Simulation summary

r²SCAN run on lutetium aluminum oxide LuAlO3 (space group No. 62) finished: density = 8.34 g/cm³, energy above competing phases = 9 meV/atom, cohesive energy = 6.87 eV/atom; vs experimental value: density 8.34 g/cm³ (perovskite, single crystal)
r²SCAN run on TlAlAs2S5 (space group No. 1) finished: density = 3.91 g/cm³, energy above competing phases = 26 meV/atom, cohesive energy = 3.45 eV/atom